Calculations on Mg2ScN (space group R-3m, #166) (lattice fixed to that of Mg2InN) with HSE06 hybrid DFT yield a Voigt–Reuss–Hill shear modulus of 34.13 GPa, a VRH-averaged elastic modulus E of 88.64 GPa, a second-order elastic constant C11 of 169.5 GPa, a second-order elastic constant C12 of 43.17 GPa, a second-order elastic constant C13 of 32.50 GPa and a second-order elastic constant C33 of 117.5 GPa.
Calculations on ZrBi (space group P213, #198) with PET-OMAD-S (machine-learned potential) yield a Voigt–Reuss–Hill shear modulus of 41.93 GPa, a VRH-averaged elastic modulus E of 109.2 GPa, a second-order elastic constant C11 of 175.3 GPa, a second-order elastic constant C12 of 50.40 GPa, a second-order elastic constant C44 of 31.95 GPa and a VRH Poisson's ratio of 0.302.